{"formula": "In2Al6As7Sb", "sg": "P3m1", "xc": "GFN1-xTB (tight binding)", "lowest ω_opt(Γ) (< 0 if imaginary) [cm⁻¹]": -49.13}
{"formula": "Ga4B3N6As", "sg": "R3m", "xc": "PET-OMat-S (machine-learned potential)", "lowest ω_opt(Γ) (< 0 if imaginary) [cm⁻¹]": 30.95}
{"formula": "C10H24As2O4", "sg": "C2/m", "xc": "rVV10", "lowest ω_opt(Γ) (< 0 if imaginary) [cm⁻¹]": -174.5}
{"formula": "Cu5Al3", "sg": "P3m1", "xc": "PET-OMat-S (machine-learned potential)", "lowest ω_opt(Γ) (< 0 if imaginary) [cm⁻¹]": 44.11}
{"formula": "HgMg6Te7", "sg": "I-4m2", "xc": "MACE-MPA-0 (machine-learned potential)", "lowest ω_opt(Γ) (< 0 if imaginary) [cm⁻¹]": 21.95}
{"formula": "Pb3BeSSe3", "sg": "Cm", "xc": "MACE-MPA-0 (machine-learned potential)", "lowest ω_opt(Γ) (< 0 if imaginary) [cm⁻¹]": 35.07}
{"formula": "In2Ga3N4Sb", "sg": "R3m", "xc": "PET-OMat-S (machine-learned potential)", "lowest ω_opt(Γ) (< 0 if imaginary) [cm⁻¹]": 27.45}
{"formula": "Zn2Ge3O8", "sg": "C2/m", "xc": "PBEsol", "lowest ω_opt(Γ) (< 0 if imaginary) [cm⁻¹]": 129.4, "average electronic part of the relative permittivity": 4.062, "directionally averaged long-wavelength refractive index": 2.015}
{"formula": "AgCuHgGeS4", "sg": "I-4", "xc": "PET-MAD-S 1.6 (machine-learned potential)", "lowest ω_opt(Γ) (< 0 if imaginary) [cm⁻¹]": 33.14}
{"formula": "Y3FeIn", "sg": "Pm-3m", "xc": "PET-OMat-S (machine-learned potential)", "lowest ω_opt(Γ) (< 0 if imaginary) [cm⁻¹]": 46.81}
{"formula": "W2Hf3C5", "sg": "R-3m", "xc": "PET-OMat-S (machine-learned potential)", "lowest ω_opt(Γ) (< 0 if imaginary) [cm⁻¹]": 73.88}
{"formula": "Hf2InSi2", "sg": "Immm", "xc": "PET-OMat-S (machine-learned potential)", "lowest ω_opt(Γ) (< 0 if imaginary) [cm⁻¹]": 60.29}
{"formula": "LaZrNO2", "sg": "Pmma", "xc": "MACE-MPA-0 (machine-learned potential)", "lowest ω_opt(Γ) (< 0 if imaginary) [cm⁻¹]": -229.4}
{"formula": "AgSbS2 (silver antimony sulfide)", "sg": "P4mm", "xc": "PBEsol", "lowest ω_opt(Γ) (< 0 if imaginary) [cm⁻¹]": 12.73}
{"formula": "Ba2IrC6", "sg": "Fm-3m", "xc": "MACE-MPA-0 (machine-learned potential)", "lowest ω_opt(Γ) (< 0 if imaginary) [cm⁻¹]": -85.42}
{"formula": "BePb4S3Se2", "sg": "I4/mmm", "xc": "PET-OMAD-S (machine-learned potential)", "lowest ω_opt(Γ) (< 0 if imaginary) [cm⁻¹]": -309.4}